Calculated properties

## beta-Si3N4 [P63/m], V_N-Mg_Si associate, charge -2, spin 1/2, on the N site with 3 Si at a mean 1.73 Å, about Cs symmetry, nucleus: N with 2 Si at 1.66 Å and 1 Mg at 2.00 Å, 3.05 Å from the atom with the most spin
DD-PBE0 on HSE06 geometries results
isotropic part of the nitrogen-14 hyperfine tensor: 6.81 MHz
dipolar hyperfine coupling T of ¹⁴N (A∥ = A_iso + 2T): 0.74 MHz
net unpaired spin inside the atomic Voronoi polyhedron: 0.018 electrons

## transition state of the gas-phase ligand metathesis of SiH(CH3)3 with SiH2Cl2 yielding SiCl(CH3)3 and SiH3Cl, reaction path with spin multiplicity 1
ωB97X-D3(BJ) results
interatomic distance R(Si-H) of the incipient bond: 1.53 angstrom
Mayer bond order of the developing silicon–hydrogen bond: 0.58